Calculated properties

r²SCAN+rVV10 gives a top Al atom (originally bonded to 3 F and 3 O) carrying 1 NH3 on fluorinated α-Al2O3(0001) with 10.2×10¹⁴ F/cm² (in a rebuilt form of the surface, 1.37 nm² cell) (remark: a state may be metastable; the starting site has a lower form; the surface has many rebuilt forms, and lower ones may exist) a net Bader charge on the Al atom of 2.60 e, a total ligand charge from Bader analysis of 0.06 e, an outward shift of the Al atom of -0.05 Å, a shortest bond distance from the Al atom to the surface of 1.79 Å and a number of surface atoms still bonded to the Al atom of 5.
r²SCAN+rVV10 gives the added Al atom (originally bonded to 5 F) carrying 2 PMe3 on α-AlF3(01-12) carrying one AlF3 adspecies (1.92 nm² cell) (remark: a state may be metastable) a net Bader charge on the Al atom of 2.51 e, a total ligand charge from Bader analysis of 0.25 e, an outward shift of the Al atom of 0.74 Å, a shortest bond distance from the Al atom to the surface of 1.81 Å and a number of surface atoms still bonded to the Al atom of 2.